Simulation summary

DFT-PBEsol gives a neutral Ni vacancy in NiCu3 [P4/mmm] (32-atom cell, Ni-rich) a formation energy of 1.41 eV.
PET-OMat-S (machine-learned potential) gives a neutral I monovacancy in monoclinic ThRb₂Cl₂I₄ [C2/m, No. 12] (relative to the pure elements, supercell of 36 atoms) a formation energy of 2.31 eV.
PET-OMat-S+D3(BJ) (machine-learned potential) gives neutral antisite Te on the Bi sublattice (site 3 of 4) in monoclinic Bi₄S₃Te₃ [Cm, No. 8] (relative to the pure elements, supercell of 30 atoms) a formation energy of 1.55 eV.
DFT-HSE06 predicts that neutral antisite P on the S sublattice in a sheet of CdAg₂P₂S₆ (relative to the pure elements, supercell of 33 atoms) has a formation energy of 1.98 eV.
HSE06+D3(BJ) predicts that a neutral Se monovacancy (site 5 of 6) in monoclinic Ga₅In₃Se₆S₂ [Pm, No. 6] (relative to the pure elements, supercell of 32 atoms) (remark: doubtful: it includes the strain energy of another functional's geometry) has a formation energy of 2.53 eV.
r²SCAN+D3(BJ) predicts that neutral antisite Se on the W sublattice in trigonal WTaS₂Se₂ [P3m1, No. 156] (relative to the pure elements, supercell of 24 atoms) has a formation energy of 5.12 eV.
r²SCAN+rVV10 predicts that neutral antisite C on the Si sublattice (4-fold site) in tetragonal Si₅C₃ [I4̄2m, No. 121] (C-rich limit, 32-atom supercell) has a formation energy of -1.64 eV.
r²SCAN+rVV10 gives a neutral C monovacancy (site 3 of 3) in monoclinic Nb₃Ti₅C₄ [Cm, No. 8] (relative to the pure elements, supercell of 24 atoms) a formation energy of 2.87 eV.